TaSi2 (space group P6222), C40 structure, in tension along [0001], other stresses relaxed by r²SCAN → strain perpendicular to both the pulling direction and [2-1-10] at 15% axial extension -2.4 %
amorphous oxide of In and Zn in the atomic ratio 1:1, O atom (bonded to 1 In and 3 Zn at 1.93 to 2.15 Å), non-defective cell, melt-quench realization 7 by r²SCAN (remark: such values missed their lab check; a learned potential made the glass) → nuclear quadrupole coupling constant C_Q of ¹⁷O -1.96 MHz, electric field gradient asymmetry parameter 0.57
interface-adjacent H interstitial in the Al2O3/Al0.25Ga0.75N(0001) heterostructure, 2.4 Å into the Al0.25Ga0.75N from interface 2, the N face, (000-1), of Al0.25Ga0.75N against Al2O3, bonded to 1 N at charge +1, bonded to 2 Al + 1 Ga at charge -1 by HSE06 (remark: one site in one model; a metastable level; this method missed its lab check; includes rebonding) → optical (vertical) defect level for charge 0 → -1, referenced to the valence band edge of Al0.25Ga0.75N 3.25 eV, relaxation energy after the vertical transition from charge 0 to -1 1.34 eV, optical (vertical) defect level for charge -1 → 0, referenced to the valence band edge of Al0.25Ga0.75N 0.80 eV, relaxation energy after the vertical transition from charge -1 to 0 1.10 eV, offset ΔQ of the potential energy minima in the configuration coordinate diagram, 0/-1 1.9 amu^½ Å
Ru(CO)5* → Ru(CO)4* + CO* on Ru-precovered, Al-terminated RuAl(100) (22.3 Ru/nm²), A = 1.61 nm² by harmonic transition-state theory on optB88-vdW//rev-vdW-DF2 (remark: the same calculation in rev-vdW-DF2 missed its lab check on clean surfaces' barriers; the program warned about an electronic state; the search may have missed a lower arrangement of the layer; no saddle was found on the path; may be too fast, as any rise to the separated fragments isn't counted) → log10 of the reactive sticking coefficient at 300 °C 0.0
zinc-blende gallium(III) arsenide, oxygen-for-arsenic substitution paired with a tellurium-for-arsenic substitution, charge +1, spin 1/2, about C1 symmetry, nucleus: Ga with 3 As at 2.46 Å, with the most spin by HSE06 (remark: this charge is never the stable one; the isotropic part lacks core polarization) → gallium-69 hyperfine parameter along the principal axis of weakest coupling 1578 MHz, intermediate-magnitude principal value of the ⁶⁹Ga hyperfine tensor 1579 MHz, ⁶⁹Ga principal hyperfine coupling constant (largest in magnitude) 1803 MHz
elementary step CH2C(C)C(CH3)CO* + O* → CHC(C)C(CH3)CO* + OH* on Ru(10-15) by RPBE//rev-vdW-DF2 (remark: the barrier may be far too high, as the path may not begin at the reactant's lowest pose) → ETS − EIS, with the reactants adsorbed separately as the initial state 2.11 eV
Al3Hf (space group I4/mmm), isolated [100] wire in vacuum, 1.05 nm in diameter,, tI8 D0₂₂ lattice, 20 atoms per period along the axis, as Al15Hf5 by r²SCAN (remark: partly reconstructed from the ideal cut) → average bond length change upon relaxation from the ideal cut -2.0 %, max. NW cross-sectional width (nucleus to nucleus) 9.7 angstrom
boron diffusion in bulk face-centered cubic iridium by r²SCAN (remark: this method missed its lab check) → energy of substitutional B relative to the lowest-energy B configuration there 0.61 eV, energy difference between interstitial B and the most stable state of B there 0.00 eV
monoclinic gallium(III) oxide, magnesium-for-gallium substitution paired with a nitrogen-for-oxygen substitution, charge +3, spin 1/2, on the O site with 3 Ga at a mean 1.91 Å and the Ga site with 6 O at a mean 2.00 Å, about C1 symmetry, nucleus: Ga with 4 O at 1.79 to 2.03 Å, 2.76 Å from the atom with the most spin by HSE06 (remark: the isotropic part lacks core polarization) → gallium-69 contact hyperfine constant 42.6 MHz, b(⁶⁹Ga) (axial hf term, A∥ = a + 2b) 5.56 MHz
amorphous InGaZnO4 (cooled at 3 K/ps), Ga atom (bonded to 4 O; 3.27 Å from the defect) at an O vacancy with one H 4.4 Å away (charge +1; as H on metal; the missing O was bonded to 2 Ga and 1 Zn; the metals nearest to the vacant site are Ga at 1.8 Å, Ga at 2.0 Å, Zn at 2.7 Å, Zn at 2.9 Å and Zn at 3.2 Å) by LAK on r²SCAN geometries (remark: such values missed their lab check; a learned potential made the glass) → ⁷¹Ga quadrupole coupling C_Q (eQV_zz/h) 14.7 MHz
Ge4Se3S (space group P-1), Ba on Ge's site, an ordered alloy, on the 2i site with 1 S + 2 Se neighbours at a mean 2.53 Å by HSE06 → sole stable charge state 0.00 e
amorphous In-Ga-Zn-O (In:Ga:Zn = 3:1:2), In atom (neighbours O at 2.08, 2.08, 2.09, 2.21 and 2.25 Å; nearest metal In at 3.18 Å; 4.88 Å from the defect) at an O vacancy with one H 2.2 Å away (charge 0; as H on metal; the missing O was bonded to 2 In and 1 Ga; the metals nearest to the vacant site are Ga at 1.7 Å, In at 2.0 Å, In at 2.4 Å, Ga at 3.4 Å and Zn at 3.5 Å) by HSE06 on r²SCAN geometries (remark: not checked against measurements; a learned potential made the glass; this method's Ga and In couplings were 30 to 70% too small in two measured radicals; the isotropic part lacks core polarization; this form is never the stable one in HSE06) → Fermi contact term for ¹¹⁵In 123 MHz, principal ¹¹⁵In hyperfine coupling constant of least magnitude 118 MHz, intermediate-magnitude principal value of the ¹¹⁵In hyperfine tensor 118 MHz, ¹¹⁵In hyperfine coupling tensor principal component (largest in magnitude) 132 MHz
amorphous Al2O3 on (-201) β-Ga2O3, O atom (bonded to 3 Al at 1.73 to 1.86 Å; 2.4 Å from the defect's centre; 2.7 Å into the amorphous Al2O3 from the interface) at an O vacancy (charge 0; 4.4 Å into the amorphous Al2O3 from the interface) in a stack by HSE06 ΔSCF (remark: atoms' shifts narrowly missed their lab check; one small model of the interface; the glass has partly ordered; includes this model's interface dipole) → O 1s binding-energy shift (ΔEB) with respect to the average line in the β-Ga2O3 without the defect 0.03 eV
C interstitial near the nitrided SiO2/4H-SiC interface on the polar faces, 0.6 Å into the amorphous SiO2 from interface 2, the C face, (000-1), of 4H-SiC against nitrided SiO2, bonded to 2 C at charge +2, bonded to 1 C + 3 Si at charge -2 by r²SCAN (remark: one site in one model; one charge is only metastable; includes a wider rearrangement of the stack; its rebonding leaves an atom further out short of a bond; the defect moves or rebonds away from this site; not converged with the cell's size; its depth differs with its charge; the same calculation in HSE06 missed its lab check) → position of the 0/-1 charge transition level relative to the valence-band maximum of 4H-SiC 3.47 eV
O-deficient site (V_O) with added H close to the a-HfO2/a-SiO2 interface, 2.0 Å deep in a-HfO2, measured from interface 1 by r²SCAN (remark: one site in one model; a metastable level in HSE06; the glass itself may hold the carrier; the passivant doesn't stay bonded at the defect; a nearby site is lower; a lower state of another sort isn't counted; the same calculation in HSE06 missed its lab check) → Et − Ev (+2/+1), a-HfO2 0.18 eV
LaF3(0001), ligand transfer F* + BBr3 → Br* + BFBr2, which hands Br to a top La atom (originally bonded to 9 F), 1.33 nm² cell by r²SCAN+rVV10 (remark: not checked against measurements) → ΔE_min of the bound states found relative to the separated reactants -2.38 eV, E(separated products) − E(most strongly bound state found) 1.46 eV
amorphous HfSiO4 with one added Au atom, charge state +3, EF at midgap, averaged over the lowest-energy site of each cell by HSE06 on r²SCAN geometries (remark: not checked against measurements; a learned potential made the glass) → E_sol vs. isolated Au atom 2.58 eV
OH adsorbed on α-cristobalite SiO2(101) with 4.9 Si-H per nm², coverage 0.61 per nm², intact by RPBE-D3//r²SCAN+rVV10 (remark: not checked against measurements; at best metastable, as a reacted form is lower in r2SCAN+rVV10) → adsorption energy, defined as E(adsorbate/surface) − E(surface) − E(free adsorbate) -0.14 eV
pristine (001) facet of monoclinic-phase ZrO2, ordered monolayer of the alcohol C8H18O (R-OH → RO* + H*, R = octyl, H* on a surface anion), molecules packed at 3.73 per nm², 1 to a cell by optB88-vdW on rev-vdW-DF2 geometries (remark: this kind of calculation missed its lab check; such changes were mostly too negative; the surface may rebuild to a lower form) → Φ_coated − Φ_uncoated (step in E_vac at zero band bending) -1.17 eV
fluorinated monoclinic HfO2(-111) surface at a F coverage of 18.3 nm⁻², reaction Hf(Me2amd)* + 3 F* → Hf vacancy + HfF3(Me2amd)(g) (Me2amd = N,N'-dimethylacetamidinate) at a top Hf atom (originally bonded to 6 F; already out on the surface, 6.3 Å from its lattice site), restructured surface, 1.31 nm² supercell by rev-vdW-DF2//r²SCAN+rVV10 (remark: not checked against measurements; the surface has many rebuilt forms, and lower ones may exist; the surface is metastable, as it has a lower form) → energy change on desorption of the etch product 2.08 eV
distorted cubic TaN(100) without adsorbates, N atom (bonded to 2 H and N, and to Ta of the surface; one of 2 alike) of intact adsorbed N2H4, adsorbed at a surface density of 0.65 × 10¹⁴ per cm² by RPBE ΔSCF on r²SCAN+rVV10 geometries (remark: its lab check passed, but had no case like this; the thin slab distorts; the surface is metastable, as it has a lower form; the slab is probably too thin, so it may be 0.4 eV off) → N 1s BE (vs. EF, one-point calibration to experiment) 401.70 eV, binding energy offset of the nitrogen 1s photoemission peak from the substrate's own peak 3.25 eV
bare rutile SnO2(110), ordered monolayer of the alcohol C18H38O (R-OH → RO* + H*, R = octadecyl, H* on a surface anion), 3.11 molecules per nm², 2 per cell by rev-vdW-DF2 (remark: this kind of calculation missed its lab check; sensitive to the slab's thickness; such changes were mostly too negative) → Φ_coated − Φ_uncoated (step in E_vac at zero band bending) -1.20 eV
MgO (space group Fm-3m), Zr on Mg's site, charge 0, spin 1, about D4h symmetry, nucleus: Zr with 6 O at 2.21 to 2.28 Å, part of the defect and with the most spin by DD-PBE0 on HSE06 geometries (remark: hardly checked against measurements for such a metal; the orbital term is left out, and may be large; the isotropic part lacks core polarization) → ⁹¹Zr anisotropic hyperfine coupling constant b (A∥ = a + 2b) -10.3 MHz
cubic cerium dioxide, chromium at an interstitial site by r²SCAN with HSE06 band edges (remark: a lower state may be missing; less sure for a partly filled d or f shell; r2SCAN misplaces the host's 4f levels; an unsure finite-size correction; a charge may not be stable; the host's gap may be too narrow) → transition level (6+/5+) above Ev 0.42 eV, transition level (6+/5+) below Ec 3.21 eV, transition level (5+/4+) above Ev 0.61 eV, transition level (5+/4+) below Ec 3.02 eV
Si-Si scission by F⁻(aq) (Si model cluster: SiF3-SiH2F), microsolvated by 3 extra waters, 1 mol/L etchant, associative route by r²SCAN-D4/SMD//B3LYP-D4 (remark: this method missed its lab check; no saddle was found, so a constrained structure stands in for it) → Gibbs free energy of the first transition state (Si-F bond formation) relative to the separated reactants at 25 °C 26.7 kJ/mol, G(TS3) − G(separated reactants), Si–Si breaks, 25 °C 35.0 kJ/mol
Ir_n (n = 2) on O-precovered Mo(110) (½ ML O in threefold hollows, 2×1 periodicity), lowest-energy motif found, surface reactions not excluded by RPBE (remark: the same calculation in r2SCAN+rVV10 missed its lab check; may include a change of the surface itself; it reacts with the surface, and a lower structure may well be missing) → island binding energy per atom with respect to well-separated adatoms (> 0 if bound) 0.11 eV
diamond-cubic germanium, sulfur-vacancy complex, M_tot = 0 μ_B at q = 0, M_tot = 1 μ_B at q = -1 by DD-r²SCAN (remark: the spin is unsure; depends on the cell's size; such barriers missed their lab check, and real ones can be far lower) → ΔEb for e⁻ capture (Marcus), initial charge state 0 1.23 eV, Marcus hole-capture barrier, q = -1 0.21 eV
trigonal LN, strontium-for-niobium substitution by HSE06 → highest stable charge state 3 e, lowest charge state that is stable -3 e
amorphous In-Ga-Zn-O (In:Ga:Zn = 1:2:1), O atom (bonded to 1 In and 2 Ga at 1.84 to 2.26 Å), non-defective cell, melt-quench realization 5 by HSE06 on r²SCAN geometries (remark: such values missed their lab check; a learned potential made the glass) → nuclear quadrupole coupling constant C_Q of ¹⁷O 6.29 MHz
bixbyite In2O3 (space group Ia-3), N on O's site, charge +2, spin 1/2, about C1 symmetry, nucleus: In with 5 O at 2.14 to 2.19 Å and 1 N at 2.29 Å, 2.29 Å from the atom with the most spin by r²SCAN on HSE06 geometries (remark: the isotropic part lacks core polarization) → isotropic part of the ¹¹⁵In hyperfine interaction -122 MHz, anisotropic ¹¹⁵In hyperfine interaction constant b (A∥ = a + 2b) 2.04 MHz
bare GaAs(110), reaction PH3(g) → PH2* + H* (dissociative adsorption; PH2 goes to the Ga atom and H to the Sb atom) at two bonded surface atoms (bare Ga and bare Sb), surface supercell of 1.35 nm² by r²SCAN+rVV10 (remark: this method missed its lab check on barriers) → activation barrier relative to the adsorbed state 1.47 eV, transition state energy with respect to the isolated reactants 0.66 eV, Ea,rev 0.58 eV
diamond cubic silicon (space group Fd-3m), substitutional gold dopant paired with a substitutional sulfur dopant, charge +1, spin 1, about C3v symmetry, nucleus: Si with 4 Si at 2.34 to 2.36 Å, 3.85 Å from the atom with the most spin, mean of 6 alike by PBEsol on HSE06 geometries (remark: the ground state is unsure; the isotropic part lacks core polarization) → ²⁹Si isotropic hyperfine coupling constant -8.08 MHz, anisotropic part b of the silicon-29 hyperfine interaction (where A∥ = a + 2b) -2.02 MHz